aqueous scission of the germanium–silicon bond in Ge(OH)3-SiH3 (a molecular model for SiGe) by HF in the presence of H3O⁺, 3 additional explicit water molecules, 1 M preassociated etchant, alternative associative pathway, not the lowest path found by PBE0-D3(BJ)/SMD//B3LYP-D4 (remark: this method missed its lab check; ωB97M-V's barriers for Ge and SiGe are far above those from measured etch rates) → ΔG‡ at 25 °C (maximum rise in G from the reactants or any prior minimum) 193.4 kJ mol⁻¹
molybdenum at the coincidence interface joining Ru(0001) to β-Si3N4(0001), one solute per 1.58 nm² of interface, lattice-matched at 25:3 surface cells with a 30° twist, mismatch strain of 2.6% and 2.6% taken up by Si3N4 by RPBE (remark: the same calculation in r2SCAN missed its lab check; an idealized interface, with no sites tried inside the Si3N4; the fracture surfaces are metastable; includes a transfer of charge that parted faces wouldn't have) → Rice-Wang change in work of separation per solute atom, solute on the Si3N4 fracture surface (negative if embrittling) 1.96 eV
bare TiN (100) substrate, surface Ti atom (bonded to 5 N, and to F of the adsorbate; 0.1 Å below the adsorbate-free surface's top heavy atom; one of 4 alike) beside intact adsorbed TaF5, adsorption density 0.86 nm⁻² by r²SCAN ΔSCF on r²SCAN+rVV10 geometries (remark: its lab check passed, but had no case like this) → Ti 2p3/2 relative binding energy (substrate line set to zero) 0.11 eV, initial-state Ti 2p3/2 chemical shift referenced to the substrate signal 0.20 eV, relaxation contribution to the Ti 2p3/2 chemical shift with respect to the substrate peak -0.09 eV
monoclinic gallium oxide, Mg-In pair (Mg_Ga–In_Ga), charge +1, spin 1, on the Ga site with 6 O at a mean 2.00 Å and the Ga site with 6 O at a mean 2.00 Å, about C1 symmetry, nucleus: Ga with 6 O at 1.93 to 2.10 Å, 4.93 Å from the atom with the most spin by HSE06 (remark: the isotropic part lacks core polarization) → smallest-magnitude principal value of the ⁶⁹Ga hyperfine tensor -19.9 MHz, ⁶⁹Ga principal hyperfine coupling constant (second largest in magnitude) -20.4 MHz, largest-magnitude principal value of the ⁶⁹Ga hyperfine tensor -20.7 MHz
OH-terminated α-cristobalite SiO2(101) with 4.9 single Si-OH groups per nm², band of the O-C stretch of CH3 bonded to O (the 2nd highest in wavenumber of 3 such; one mode per cell) at the reacting site before the step O-Hf(OMe)3* → O-HfH(OMe)2* + H2C=O (earlier: Hf(OMe)4 monomer binds at O-H and loses OMe as MeOH), computational cell 1.6 nm² in area by PBEsol → d_avg of the bonds involved in the stretching mode 1.413 Å
nickel at the Σ17 (530) symmetric grain boundary with tilt axis [001] in body-centred cubic molybdenum, replacing Mo, 1.15 solute atoms per nm² by LAK + Landauer transport (remark: the same calculation in r2SCAN missed its lab check on pure metals' clean boundaries; may not be converged) → solute contribution to the specific grain boundary resistance -0.087 fΩ m², ASR (area-specific resistance) 0.849 fΩ m², average probability of electron reflection 49.5 %, Landauer conductance divided by cross-sectional area 0.5828 ×10¹⁵ S/m²
uncovered (10-10) surface of hexagonal wurtzite-type ZnO, ordered monolayer of the phosphonic acid C11H26NO3P (R-PO(OH)2 → RPO3H* + H*, R = 11-aminoundecyl, H* on a surface anion), 3.98 molecules per square nanometre, with 2 in the computational cell by BEEF-vdW on rev-vdW-DF2 geometries (remark: this kind of calculation missed its lab check; such changes were mostly too negative; a proton has passed between the heads, so the equation gives their average form) → coating-induced work function change Δφ from the vacuum level shift under flat-band conditions -0.71 eV
an extra Pd atom in amorphous Ru72B28, relaxed from the largest voids, mean over sites by RPBE on r²SCAN geometries (remark: not checked against measurements; a learned potential made the glass) → solution energy referenced to bulk Pd 1.29 eV, solution energy at the saddle point of the lowest-barrier hop, relative to bulk Pd 3.06 eV
aluminum nitride, Zr-Y pair (Zr_Al–Y_Al), charge -1, spin 1, about Cs symmetry, nucleus: Al with 4 N at 1.88 to 1.90 Å, 5.41 Å from the atom with the most spin, mean of 2 alike by PBEsol on HSE06 geometries (remark: sensitive to the k-mesh; the isotropic part lacks core polarization) → ²⁷Al isotropic hyperfine coupling constant 3.94 MHz, ²⁷Al anisotropic hyperfine constant b (A∥ = a + 2b) 0.27 MHz
H interstitial in amorphous In-Si-Zn-O (In:Si:Zn = 3:1:2), q = +1, O–H group with O–In = 2.10, 2.16 Å and H···O = 1.98 Å to the next O by r2SCAN (remark: a learned potential made the glass; this method's wavenumbers just missed their lab check) → ν_O-H (harmonic) 3415 1/cm, length of the O–H bond 0.982 Å, Bader charge of H 0.60 e
WO3 (P21/c), interstitial Ru by r2SCAN (remark: the spin is unsure; a lower state may be missing) → local magnetic moment on the Ru atom in charge state +5, within its PAW sphere 2.03 μ_B, local magnetic moment on the Ru atom in charge state +4, within its PAW sphere 1.52 μ_B, local magnetic moment on the Ru atom in charge state +3, within its PAW sphere 0.86 μ_B
non-crystalline In-Ga oxide of metal composition In:Ga = 3:1, O atom (bonded to 4 In; 3.89 Å from the defect) at an O vacancy holding two H (charge 0; as two H on metals; the missing O was bonded to 2 In and 2 Ga; nearest metals Ga at 1.8 Å, In at 2.3 Å, Ga at 2.5 Å, In at 2.6 Å and Ga at 3.5 Å) by r2SCAN (remark: such values missed their lab check; a learned potential made the glass) → ¹⁷O C_Q -1.90 MHz, quadrupolar asymmetry parameter η_Q 0.51
amorphous In-Zn oxide (In:Zn = 1:5), O atom (bonded to 4 Zn; 3.06 Å from the defect) at an O vacancy holding one H (charge -1; as H on metal; the missing O was bonded to 2 In and 2 Zn; nearest metals Zn at 1.8 Å, In at 2.3 Å, In at 2.4 Å, Zn at 2.7 Å and Zn at 3.6 Å) by LAK on r²SCAN geometries (remark: such values missed their lab check; a learned potential made the glass; it may ionize in a larger cell; metals trap two of the electrons, and in HSE06 such forms are almost never as stable as charge +1) → ¹⁷O C_Q -2.22 MHz
Ru(0001), with a quarter layer of O in hcp hollows (2×2), surface O atom (bonded to 3 Ru, and to Mo of the adsorbate; 0.2 Å above the adsorbate-free surface's top heavy atom) beside intact adsorbed Mo(NtBu)2(NMe2)2, coverage 0.57 per nm² by r²SCAN ΔSCF on r²SCAN+rVV10 geometries (remark: its lab check passed, but had no case like this) → O 1s binding energy (referenced to the Fermi level, calibrated to one measured line) 530.53 eV
diamond-cubic Ge (Fd-3m), P on Ge's site next to Sn on Ge's site, at the measured lattice, charge +1, C3v symmetry, local vibrational mode: the highest of 2, 2-fold degenerate by r2SCAN → fraction of the mode's kinetic energy localized on the defect's P atom 0.78, fraction of the mode's kinetic energy on a Ge atom 2.41 Å from the defect's P atom (largest fraction among 3 such atoms) 0.07, 2nd largest fractional contribution to the mode kinetic energy among the 3 Ge neighbours 2.41 Å away from the P of the defect 0.06, kinetic energy fraction of the mode localised on the 3rd largest contributor of the 3 Ge neighbours at 2.41 Å from the defect P 0.06
CoSi (P213), interstitial Br, most stable site, Br next to 3 Co and 3 Si, host Co displaced off the lattice sites, Br taken from Br2 gas by RPBE on rescaled r²SCAN geometries (remark: not checked against measurements; the small cell strains the interstitial, raising its energy) → solution energy E_sol excluding zero-point energy 10.26 eV, energy of dissolution (r2SCAN ZPVE included) 10.29 eV
the aqueous cleavage of the Hf-O bond of Hf(OSiH3)2(OH)-OSiH3 (a cluster model of a silicate of Hf) by HF, 3 further explicit waters, etchant at 1 mol/L, a path on which the metal first binds the new group by PBE0-D3(BJ)/SMD//B3LYP-D4 (remark: this method missed its lab check; the metal has fewer neighbors than in many solids, so may react far more easily than its film; the metal may hold too few waters; ωB97M-V's barriers on metals are below measured ones; forms with a further bridge, which can be much lower, were left out) → ΔG‡ at 25 °C (maximum rise in G from the reactants or any prior minimum) 64.7 kJ mol⁻¹, log10 of the reaction rate per bond in 1/s from the Eyring equation at 25 °C with 1 M etchant 1.5
MoO2Cl2 adsorbed on Si-terminated tetragonal MoSi2(112) precovered with 4.8 Cl per nm², 1.24 nm² cell by optB88-vdW//rev-vdW-DF2 (remark: the same calculation in rev-vdW-DF2 missed its lab check on clean surfaces; the surface itself rearranges; the layer rearranges into a higher form than its reference, and a lower one may exist) → adsorption energy E_ads (negative = bound) -2.20 eV
cubic copper (No. 225), random distribution of Nb on the Cu sublattice, 5.8 for every 100 atomic sites of the perfect crystal by PBEsol → ρ_calc 9.21 g/cm3, (V − V_perfect)/V_perfect at equal number of lattice sites (uncertainty ≥ 0.5 pp) 4.4 %
gas-phase electron-attachment dissociation of AlCl2[N(SiMe3)2] into AlCl2 + [N(SiMe3)2]⁻, hmds: bis(trimethylsilyl)amido by B2GP-PLYP-D3(BJ)//ωB97X-D3(BJ) (remark: not checked against measurements) → thermochemical reaction threshold ΔE(0 K) 2.32 eV
adsorbed CH3C(C)NC(CH2)NC(CH2)CH2 on the Al/Cu-terminated (001) facet of the η2 phase of CuAl (lattice parameters a > c > b) by optB88-vdW//rev-vdW-DF2 (remark: the same calculation in rev-vdW-DF2 missed its lab check) → energy of formation from CH4(g), NH3(g) and H2(g) 8.31 eV
bare GaN(10-10), ordered monolayer of the thiol C11H22S (R-SH → RS* + H*, R = undec-10-enyl, H* on a surface anion), 3.04 molecules per nm², 1 per cell by rev-vdW-DF2 (remark: not checked against measurements) → grafting energy per molecule from the vapour onto the ungrafted surface (favourable when negative) -3.55 eV, SAM formation energy per area vs the unfunctionalized surface and gas-phase precursor (favorable when negative) -10.8 eV/nm²
bare Si(100) surface, p(2×2) buckled-dimer reconstruction, reaction SiMe3(NHSiMe3) → SiMe3* + NHSiMe3* (dissociative adsorption), simulation box cross-sectional area: 1.18 nm2 by HSE06-D3(BJ)//r²SCAN+rVV10 (remark: r2SCAN+rVV10 missed its lab check on barriers) → E_a (from the adsorbed state) 0.36 eV, E(TS) − E(separated reactants) -0.99 eV, reverse barrier 1.86 eV, overall barrier E_b (biggest climb from any state to a downstream state in the energy diagram) 0.36 eV
α-alumina, vacancy-F pair (V_O–F_O), μ_tot(q = +1) = 0 μB, μ_tot(q = 0) = 1 μB, q = +1 in a metastable atomic configuration by HSE06 → configuration coordinate displacement ΔQ for the +1/0 transition 2.85 amu^½ Å, ΔR_max between charge states +1 and 0 0.41 Å